Simulation summary

When an O atom (of a hydroxyl; neighbours In at 2.07 Å (which has 6 O), In at 2.11 Å (6 O); H at 0.977 Å; 0.98 Å from the defect) at an O vacancy holding two H (charge +2; as one H on metal and a hydroxyl; the missing O was bonded to 2 Ga and 2 Zn; nearest metals Ga at 1.8 Å, Ga at 1.9 Å, Zn at 2.6 Å, Zn at 3.4 Å and Zn at 3.6 Å) in InGaZnO$_4$ (amorphous, low density, 5.24 g/cm³) is calculated with DFT (r2SCAN) (remark: such values missed their lab check; a learned potential made the glass; includes a lasting rearrangement of the glass; the sign means little, as η is near 1), the NQCC C_Q for ¹⁷O is 6.49 MHz and the quadrupolar asymmetry parameter η$_Q$ is 0.99.